Cs6TaNbS8 (cesium tantalum niobium sulfide) in P-43m
functional: r2SCAN
D_calc: 3.654 g/cm^3
average distance from each atom to its closest neighbor: 2.724 Å
length of lattice vector a: 8.451 Å
mean radius of the first coordination shell around the sulfur site: 2.287 Å